DFT results

[DFT-HSE06] Cs2MoF6 in P-3m1, Cs-site K (KCs), 1 in every 6 substituted (remark: doubtful: the cells may differ in a second way, such as a distortion that only some of them made, so their differences needn't come from the stated change): computed largest spacing between adjacent energy levels near the Fermi level = 3.937 eV, computed gap between the highest occupied and lowest unoccupied levels = 2.367 eV
[DFT-PBEsol] Na2H4NiSe2O10 in P-1, O-site Cl (ClO) (site 4 of 5), 1 in every 20 substituted: substitutional energy = 1.57 eV
[DFT-r2SCAN] TiIrZn2(010) in P21/m, slab thickness = 8.5 Å: surface energy = 1.76 J/m²
[DFT-PBEsol] MgInVO4 in Imma, In-site Cd (Cd_In), 1 in every 4 substituted: N(E) within ~0.4 eV of EF = 0.410 states/eV per atom, DOS spin polarization near EF = 99.04 %, net spin magnetic moment per cell = 7.001 μB, largest local spin magnetic moment μ_spin = 1.600 μB
[DFT-PBEsol] V2Al3, (100)-oriented film, ~9 Å thick ({310} of the parent cubic lattice), outermost Al replaced by In: average nearest-neighbour interatomic distance = 2.548 angstrom, thickness between the outermost atoms = 8.021 angstrom, distance from a substituted site to the nearest host atom in the film = 2.668 angstrom
[DFT-r2SCAN] Ba4BiI5 in Immm, neutral missing Ba atom (VBa) (6-fold site), relative to the pure elements, supercell of 30 atoms: defect formation enthalpy ΔHf = 4.17 eV
[DFT-PBEsol] Cd3Zn3SeTe5 in P1, Cd-site In (InCd) (site 2 of 3), 1 in every 6 substituted (remark: doubtful): substitutional energy = 0.80 eV
[DFT-PBEsol] NaNCO in R3m, P substituting for N, 1 in 8: substitutional energy = 2.26 eV
[DFT-r2SCAN] Mg2Rh(10-10) in P-62m, slab thickness = 6.5 Å: N(E) within ~0.2 eV of EF = 0.406 states/eV per atom
[DFT-HSE06] Hf3SiN in Cmcm: computed band gap Eg = 0.00 eV
[DFT-PBEsol] ZrAuGa in F-43m: bulk modulus = 130 GPa
[HSE12s] CoAu5 in P4/mmm: computed band gap Eg = 0.00 eV
[SCAN+rVV10] Sc4CoSb in C2/c, (110) surface, 12.8 Å film: WF = 3.68 eV
[r2SCAN+SOC] ScPtGe(001) in Pnma, slab thickness = 14.8 Å: WF = 3.51 eV
[DFT-HSE06] IrBiSe in P213, (001) surface, 9.4 Å film: ionization potential = 4.88 eV
[DFT-PBEsol] KCrS2 in R3m, Cr-site Zn (ZnCr), 1 in every 7 substituted: computed largest spacing between adjacent energy levels near the Fermi level = 1.055 eV, computed gap between the highest occupied and lowest unoccupied levels = 0.000 eV
[HISS] tetragonal VIr: N(E) within ~0.4 eV of EF = 0.719 states/eV per atom
[PBEsol0] Ga7Te10 in R32, Ga-site Au (AuGa) (site 1 of 3), 1 in every 14 substituted: computed largest spacing between adjacent energy levels near the Fermi level = 0.877 eV, largest local spin magnetic moment μ_spin = 0.154 μB
[r2SCAN+rVV10] alpha-MoB2 in P6/mmm, neutral C interstitial, 24-atom cell: N(E) within ~0.4 eV of EF = 0.331 states/eV per atom
[DFT-HSE06] Sc2Zr2O7(110) in C2/m, slab thickness = 10.6 Å (remark: doubtful: the cells may differ in a second way, such as a distortion that only some of them made, so their differences needn't come from the stated change): computed band gap Eg = 5.56 eV
[DFT-r2SCAN] AuCu4Sn3 in Pmm2, neutral Sn vacancy (site 1 of 3), 32-atom cell: N(E) within ~0.4 eV of EF = 0.408 states/eV per atom
[DFT-HSE06] Y3NiCu2Al3(10-10) in P-62m, slab thickness = 6.0 Å: computed band gap Eg = 0.00 eV
[r2SCAN+D3(BJ)] Sc6Zn4CdSi in Cmmm: N(E) within ~0.4 eV of EF = 0.638 states/eV per atom, E_mix (ref. Sc6Zn5Si and Sc6Cd5Si, both Cmmm) = 10.24 meV/atom
[DFT (LDA)] La5SnTe4(100) in I4/m, slab thickness = 10.2 Å: computed band gap Eg = 0.00 eV